Simulation summary

| Crystal | Symmetry | System | Method | Remark | Result | measured |
|---|---|---|---|---|---|---|
| antiperovskite Co3InN | - | +2% [111] uniaxial strain, lateral dimensions fixed | PBE | - | net moment 0.59 μB per atom | - |
| VMoZn6 | #123 | +0.8% biaxial strain parallel to (100) | PBEsol | - | density of states within about 0.2 eV of the Fermi level 0.310 states/eV per atom; energy relative to the unstrained cell 0.673 meV/atom; mean in-plane stress, positive in tension 1.850 GPa | - |
| CrFe4 | #12 | under uniaxial strain of +3.6% in the [001] direction | MEAM (force field) | - | volume 12.0 Å³ per atom | - |
| ordered Sn0.5Ge0.5Se2 | - | isolated sheet | HSE06@PBE | - | computed smallest direct gap 0.897 eV | - |
| ordered In0.5Al0.5Sb | #115 | -1% biaxial strain parallel to (110) | PBE | - | computed band gap 0.56 eV | - |
| ZnGeNAs | #156 | under 5 GPa pressure | PBEsol | - | density of states within about 0.2 eV of the Fermi level 0.490 states/eV per atom | - |
| Li4CuCoO4 | #10 | -1% biaxial strain parallel to (001) | RPBE | - | largest spin moment on one atom 1.008 μB | - |
| Na2Cu4S3 | #12 | +1.2% biaxial strain parallel to (010) | PBEsol | - | energy relative to the unstrained cell 1.323 meV/atom; mean in-plane stress, positive in tension 1.124 GPa | - |
| In6WO12 | #148 | under uniaxial strain of -1% in the [11-20] direction | CHGNet 0.3.0 (machine-learned potential) | - | energy relative to the unstrained cell 0.313 meV/atom; uniaxial stress, positive in tension -0.848 GPa | - |
| Hf2ZrS6 | #12 | - | LDA | - | hole mass (harmonic mean over directions) 0.606 m_e | - |
| GeSi2O6 | #21 | lattice parameters set to SnSi2O6 values | mBJ | - | computed smallest direct gap 5.768 eV | - |
| CaZnGe2O6 | P4/mmm | - | PBEsol | doubtful | hole mass (harmonic mean over directions) 1.092 m_e | - |
| CuGaS2 | P3m1 | - | r2SCAN | - | computed band gap 0.00 eV | CuGaS2 (chalcopyrite, I-42d): band gap = 2.49 eV (direct) |
| Mg6S2SeTe3 | #8 | - | SevenNet-0 (machine-learned potential) | - | volume 28.9 Å³ per atom | - |
| Sc2SeTe2 | - | sheet | HSEsol | - | computed band gap 1.26 eV | - |
| HfPb5C3Ge3 | #156 | - | PBEsol | - | density of states within about 0.4 eV of the Fermi level 0.485 states/eV per atom | - |
| Ta3Al5 | Pmmm | - | PET-OMAD-S (machine-learned potential) | - | energy of formation -0.24 eV per atom | - |
| SnGe3Si2N8 | Pm | - | SevenNet-0 (machine-learned potential) | - | lowest optical phonon at the zone centre (negative if imaginary) 76.62 cm⁻¹ | - |
| CdZnSi2O6 | R3 | - | PBEsol | - | mean electron mass 0.32 electron masses | - |
| LiAg7 | #225 | - | PBE | - | lowest optical phonon at the zone centre (negative if imaginary) 60.91 cm⁻¹ | - |
| TiNbGe2 | #38 | - | PBE | - | density of states at the Fermi level 0.469 states/eV per atom; mean Fermi velocity 5.478 10⁵ m/s | - |
| K2AgInCl6 | #225 | - | LDA | - | volume 25.6 Å³ per atom | - |
| In2AsP | P3m1 | +2% biaxial strain in the (0001) plane, other dimensions held | r2SCAN | - | energy relative to the unstrained cell 9.724 meV/atom; mean in-plane stress, positive in tension 2.780 GPa | - |
| ordered Sn0.375Ge0.375Si0.25 | #156 | +1% biaxial strain parallel to (11-20), zero out-of-plane strain | PBEsol | - | mean distance to the nearest neighbour 2.545 Å; shortest distance from Si to its first shell of neighbours 2.389 Å; longest distance from Si to its first shell of neighbours 2.598 Å | - |